We ran ωB97M-V/SMD//B3LYP-D4 with no outer waters on aqueous [MoF7]⁻ (capped octahedral, singlet) and found that its intrinsic atomic orbital charge on Mo is 2.37 e and its mean intrinsic atomic orbital charge per F ligand is -0.48 e.

We ran DD-RSH-CAM + a hydrogenic model with r2SCAN's band mass on a Na interstitial in zinc-blende BAs (remark: a lower state may be missing; this method missed its lab check) and found that its transition level above valence band (+1/0) is 1.75 eV and its transition level below conduction band (+1/0) is 0.05 eV.